Computed values

[DFT (r2SCAN)] excess fluorine atom in a-Cu50Ta50, in one cell, at the highest saddle of the easiest endless path, with nearby atoms Cu 2.04, Ta 2.07, Ta 2.17, Cu 2.25 Å away (remark: a learned potential made the glass; no mode is imaginary here, as the unstable one also moves the host): lowest of the three normal-mode frequencies of fluorine in a rigid host = 118 1/cm, ν_2 of F (fixed host, ν_1 ≤ ν_2 ≤ ν_3) = 290 1/cm, highest of the three local vibrational mode (LVM) frequencies of F in the frozen host = 428 1/cm
[rev-vdW-DF2] subsurface F interstitial at the Si-terminated TaSi2(10-12) surface, 5 F adatoms per cell (4.9 nm⁻²), the most weakly bound one moved to its preferred site between 2.15 and 4.3 Å deep while the rest remain adsorbed (remark: a host atom moved far off its site): lowest of the three F normal-mode frequencies in a rigid host = 200 1/cm, ν_mid(F) (middle of 3 modes, fixed host) = 284 1/cm, largest of the three fluorine vibration frequencies in the rigid-lattice approximation = 390 1/cm
[rev-vdW-DF2] atomic F on the Si-terminated hexagonal MoSi2(10-11) surface, the most weakly bound atom of an adsorbed layer of 9.8 F atoms/nm² (7 per cell), with the others left on the surface, most stable site (remark: metastable, as a structure with a displaced host atom lies lower): lowest of the three F normal-mode frequencies in a rigid host = 98 1/cm, ν_mid(F) (middle of 3 modes, fixed host) = 151 1/cm, largest of the three fluorine vibration frequencies in the rigid-lattice approximation = 595 1/cm
[rev-vdW-DF2] subsurface interstitial F under the Cu(111) surface, the most weakly bound atom of an adsorbed layer of 5.9 F atoms/nm² (3 per cell), with the others left on the surface, most stable site up to 2.15 Å deep (remark: a host atom moved far off its site; metastable, as a structure with another adatom moved lies lower): lowest of the three F normal-mode frequencies in a rigid host = 141 1/cm, ν_mid(F) (middle of 3 modes, fixed host) = 224 1/cm, largest of the three fluorine vibration frequencies in the rigid-lattice approximation = 316 1/cm